First-principles data

crystal	space group	method	formation energy per atom [eV per atom]
Cu3Co6Se8	R-3m, #166	r²SCAN	-0.2
W4O11I2	C2/c	r2SCANh	-2.0
La4Co3RhGe4	P-42m, #111	r²SCAN	-0.7
AlB8	C2/m, #12	r²SCAN	0.0
ordered Hf0.25Zr0.75O2	P-1, #2	r²SCAN	-3.8
CsSc(AsO4)F	Pna21	HSEsol	-2.6
V2ZnSn2	P3m1, #156	r²SCAN	-0.1
HfMo2O6	P21/c, #14	r²SCAN	-2.6
AgGaNb2S5	P21/m, #11	r2SCAN+rVV10	-1.0
CoPt2Te4	P-3m1, #164	r2SCAN+rVV10	-0.3
DyAl2PBr6	Cmcm, #63	r2SCAN+rVV10	-1.3
MnFeF5	Immm, #71	r2SCAN+U	-2.7